Within r²SCAN, La2ScZn(110) (P4mm) (5.0 Å thick) is found to have a surface energy of 0.85 J/m2. Within GAM, U2Co2Al(100) (P4/mbm) (3.5 Å thick) (remark: doubtful: it includes the strain energy of another functional's geometry) is found to have a surface energy of 2.19 J/m2. Within GGA-PBEsol, Ir5Pd(10-10) (P-3m1) (4.7 Å thick) is found to have a surface energy of 3.03 J/m2. Hf6MnZn5(001) (Immm) (6.8 Å thick) was studied in HSE (remark: doubtful: it includes the strain energy of another functional's geometry), where its surface energy equals 1.90 J/m2. Nb4B2SnGe(11-20) (P-6m2) (4.9 Å thick) was studied in GGA-PBEsol, where its surface energy equals 2.66 J/m2. Within WC, TiVC(110) (I-42d) (4.8 Å thick) (remark: doubtful: it includes the strain energy of another functional's geometry) is found to have a surface energy of 3.28 J/m2. NiCuAl2(110) (Fm-3m) (6.2 Å thick) was studied in r²SCAN, where its surface energy equals 1.45 J/m2. Within SevenNet-l3i5 (machine-learned potential), Cs2AuH5(100) (I4mm) (12.4 Å thick) is found to have a surface energy of 0.15 J/m2. The (110) surface of Zr5RuFe4 (P4/mmm) (6.7 Å film) was studied in GGA-PBEsol, where its surface energy equals 2.28 J/m2. Ga2AlB2As5(11-20) (R3m) (5.6 Å thick) was studied in GAM (remark: doubtful: it includes the strain energy of another functional's geometry), where its surface energy equals 0.32 J/m2. hexagonal HfB2(11-20) (7.8 Å thick) was studied in LDA (remark: doubtful: it includes the strain energy of another functional's geometry), where its surface energy equals 4.33 J/m2. PbNbF6(110) (Fm-3m) (9.4 Å thick) was studied in r²SCAN, where its surface energy equals 0.21 J/m2.